Calculated properties

HISS run on LaAu2AgAl2 in No. 164 finished: calculated band gap E_g = 0.00 eV
r2SCAN run on Ag2ZnIn (100) surface in No. 139, 8.3 Å film finished: near-Fermi-level density of states (DOS, window half-width ≈ 0.2 eV) = 0.351 states/eV per atom
PBEsol+D3(BJ) run on In3BiSe in P21/m, (100) surface, 19.5 Å film (remark: doubtful: it includes the strain energy of another functional's geometry) finished: surface energy σ = 0.84 J/m2
HSE06 run on Nb4InC2P in No. 187, substitutional As on the P site (As_P), 1 in 4 finished: near-Fermi-level density of states (DOS, window half-width ≈ 0.4 eV) = 0.333 states/eV per atom
SCAN run on Ni2AgCuAl6 in P3m1, neutral Al-on-Ni antisite (site 1 of 2), 40-atom cell, from the pure elements (remark: doubtful: it includes the strain energy of another functional's geometry) finished: E_form = 2.75 eV
BEEF-vdW run on ZrTa3Ga2 (110) surface in No. 42, 8.9 Å film finished: near-Fermi-level density of states (DOS, window half-width ≈ 0.2 eV) = 0.820 states/eV per atom
HISS run on TiRu3P2 in No. 26, neutral Ru-site vacancy (V_Ru) (site 2 of 3), 24-atom cell finished: near-Fermi-level density of states (DOS, window half-width ≈ 0.4 eV) = 0.299 states/eV per atom
BEEF-vdW run on V4CrMn3 in No. 123, substitutional W on the Cr site (W_Cr), 1 in 4 (remark: doubtful: the average over energy may be far from the value at the Fermi level itself, and can even change the other way) finished: near-Fermi-level density of states (DOS, window half-width ≈ 0.4 eV) = 0.603 states/eV per atom